* rhombohedral CeZr₂N₄ (R3̄m, #166): DFT (r2SCAN) per-atom electron population of the occupied Ce(5d) states 1.7, occupied Ce 5d band center relative to the valence band maximum -2.59 eV, per-atom electron population of the occupied Ce(4f) states 1.0, occupied Ce 4f band center relative to the valence band maximum -1.25 eV, per-atom electron population of the occupied Zr(4d) states 2.0, occupied Zr 4d band center relative to the valence band maximum -3.22 eV